r2SCAN+D3(BJ) run on carbon disulfide (CS2) (Cmce, #64), (001) in-plane biaxial strain of -0.8% finished: onset of strong absorption (10 per μm) = 3.394 eV, reflectance at 589 nm = 16.95 %, refractive index at 589 nm = 2.400, extinction coefficient at 589 nm = 0.000, refractive index at 193 nm = 1.236, extinction coefficient at 193 nm = 0.050
GW (G0W0 from HSE06) run on K4NaLiB2P4 (Cm) finished: onset of strong absorption (10 per μm) = 3.936 eV, reflectance at 589 nm = 13.64 %, refractive index at 589 nm = 2.171, extinction coefficient at 589 nm = 0.000, refractive index at 193 nm = 1.819, extinction coefficient at 193 nm = 0.991
DFT-HSE06 run on In2GaAlN4 (indium gallium aluminum nitride) (Amm2, #38) finished: onset of strong absorption (10 per μm) = 3.568 eV, reflectance at 589 nm = 18.57 %, refractive index at 589 nm = 2.509, extinction coefficient at 589 nm = 0.106, refractive index at 193 nm = 2.667, extinction coefficient at 193 nm = 0.802
TASK run on PbTiS3 (lead titanium sulfide) (Pm-3m, #221) finished: onset of strong absorption (10 per μm) = 1.191 eV, reflectance at 589 nm = 50.95 %, refractive index at 589 nm = 4.627, extinction coefficient at 589 nm = 2.464, refractive index at 193 nm = 1.125, extinction coefficient at 193 nm = 2.064
DFT-PBEsol run on Cd5 Mg1 S1 Se5 (P3m1, #156) finished: onset of strong absorption (10 per μm) = 2.551 eV, reflectance at 589 nm = 23.10 %, refractive index at 589 nm = 2.801, extinction coefficient at 589 nm = 0.351, refractive index at 193 nm = 1.977, extinction coefficient at 193 nm = 2.072
DD-PBE0 run on Ca2 Mg1 S7 Si2 (P-42_1m, #113) finished: onset of strong absorption (10 per μm) = 5.481 eV, reflectance at 589 nm = 12.77 %, refractive index at 589 nm = 2.112, extinction coefficient at 589 nm = 0.000, refractive index at 193 nm = 3.086, extinction coefficient at 193 nm = 0.800
DFT-PBEsol run on ZrTeF2 (Pmmn) finished: onset of strong absorption (10 per μm) = 1.714 eV, reflectance at 589 nm = 42.13 %, refractive index at 589 nm = 4.236, extinction coefficient at 589 nm = 1.365, refractive index at 193 nm = 1.008, extinction coefficient at 193 nm = 0.971
DFT-PBEsol run on SnCd2HgS4 (tin cadmium mercury sulfide) (I-42m, #121) finished: onset of strong absorption (10 per μm) = 1.453 eV, reflectance at 589 nm = 20.71 %, refractive index at 589 nm = 2.603, extinction coefficient at 589 nm = 0.388, refractive index at 193 nm = 1.755, extinction coefficient at 193 nm = 1.905